First-principles data

Calculations on a (110)-oriented orthorhombic LaRu2SnN surface [Cmcm] with r²SCAN yield a work function Φ of 2.74 eV. With r²SCAN, we obtain for a (010)-oriented orthorhombic Nb3Ni2Si surface [Cmcm] (without spin polarization) a work function Φ of 4.55 eV. With r²SCAN, we obtain for a (010)-oriented orthorhombic CaAcGe3 surface [Cmcm] a work function Φ of 2.39 eV. With r²SCAN, we obtain for a (10-1)-oriented monoclinic Hf11N15 surface [C2/m] a work function Φ of 5.86 eV.